DFT results

formula & symmetry & case & theory & remark & result \\
\hline
glassy InGaZnO$_4$ & - & Ga atom (bonded to 4 O; 3.96 Å from the defect) at an O vacancy holding one H (charge +1; as H on metal; the missing O was bonded to 2 Ga and 1 Zn; nearest metals Zn at 2.2 Å, Ga at 2.2 Å, Ga at 2.4 Å, Zn at 2.8 Å and Ga at 3.2 Å) & LAK on r2SCAN geometries & such values missed their lab check; a learned potential made the glass & NQCC C_Q for Ga-71 -11.6 MHz \\
the gas-phase oxidative addition Co(CO)3 + NH3 → CoH(NH2)(CO)3 & - & - & ωB97X-D3(BJ) & a species has a lower, rearranged form & 298 K reaction entropy at 1 bar -135.2 J/(mol K); ZPE correction to ΔH$_{rxn}$ -0.1 kJ mol⁻¹ \\
interstitial H in amorphous In-Zn oxide (In:Zn = 1:1) & - & 162-atom sample no. 7, Fermi level at the conduction band minimum, against ½H2 & HISS & a learned potential made the glass; the activation energy is too high, to judge by measurements & combined formation (lowest) and long-range migration energy, E$_f$ + E$_b$, in the +1 charge state 0.11 eV \\
Zn_2/m-HfO$_2$($\bar{1}$11) (clean surface) & - & lowest-energy isomer identified, without surface reaction & rev-vdW-DF2 & the same calculation in r2SCAN+rVV10 missed its lab check & cluster binding energy per atom vs. separated adatoms on the surface (positive = bound) 0.02 eV; E$_{detach}$ (one atom to an isolated adatom) 0.05 eV; ΔE per atom relative to bulk metal 0.82 eV; mean adsorption energy per atom relative to free atoms (positive = exothermic) 0.28 eV \\
bare ($\bar{1}$11) surface of monoclinic ZrO$_2$ & - & Si atom (in Cl3Si; bonded to 3 Cl, and to O of the surface) of reacted SiCl4 (split into Cl3Si (on O and Zr) and Cl (on Zr)), adsorbate coverage of 0.75 per nm² & HSE06 ΔSCF on r2SCAN+rVV10 geometries & its lab check passed, but had no case like this; other products may be lower & binding energy E$_b$ of the silicon 2p3/2 level with respect to the vacuum level of the surface without adsorbates (calibrated to one measured line) 108.91 eV \\
clean copper (111) surface & - & ordered monolayer of the amine C8H19N (R-NH2 → RNH2*, R = octyl), 5.21 molecules per square nanometre, with 2 in the computational cell & BEEF-vdW on rev-vdW-DF2 geometries & not checked against measurements & bare-surface work function Φ$_0$ 4.99 eV \\
Si & - & C–H defect pair ($\mathrm{C_{i}}$–$\mathrm{H_{i}}$), charge -1, C1 symmetry, local vibrational mode: the highest of 6, mainly a stretch of C-H & r²SCAN & - & harmonic frequency 2926 cm⁻¹; harmonic mode frequency ω (64-site supercell, Brillouin zone sampled at one point) 2917 cm⁻¹; harmonic wavenumber with deuterium substituted for the hydrogen atom of the defect 2145 cm⁻¹; ω$_{harm}$ (¹²C → ¹³C at the defect's C) 2918 cm⁻¹ \\
gaseous B(NMe2) & - & name: (dimethylamido)boron & r2SCAN-D4//ωB97X-D3(BJ) & not checked against measurements & adiabatic ionization energy (AIE) 8.02 eV \\
NiSi$_2$ & - & close-packed step with a triangular microfacet (type B) between (111) terraces, fluorite structure, unreconstructed, terrace ending in a whole Si-Ni-Si layer, one layer high, from the vicinal (110) surface with terraces 4.4 Å wide, second lowest-energy edge termination in PBEsol at midway chemical potentials, whose least coordinated atom is Ni with 4 neighbours, with 1 fewer Si atom per period than the crystal and its terraces would have & r2SCAN+rVV10 on rescaled PBEsol geometries & this method missed its lab check & ledge energy per edge period with μ at the mean of its pure-element bounds 1292 meV; E$_{step}$ per unit length (μ midway between the pure-element limits) 340.0 meV/Å; formation energy per step period at the chemical potential of elemental nickel 1021 meV; formation energy per step period at the chemical potential of elemental silicon 1564 meV \\
amorphous In-Ga-Zn oxide (In:Ga:Zn = 1:3:2) & - & O atom (bonded to 2 Ga and 1 Zn at 1.86 to 1.98 Å), defect-free, quenched sample 2 & LAK on r2SCAN geometries & such values missed their lab check; a learned potential made the glass & C_Q (e²qQ/h) of ¹⁷O 5.44 MHz \\
ReBe2 & P63/mmc & r2SCAN structure & HSE06 & - & v$_F$ (Fermi-surface average) 7.31 ×10⁵ m/s \\
gas-phase reaction InH3 → InH2 + H & - & - & r2SCAN-D4//PBE0-D3(BJ) & not checked against measurements & BDE_298 289.4 kJ mol⁻¹ \\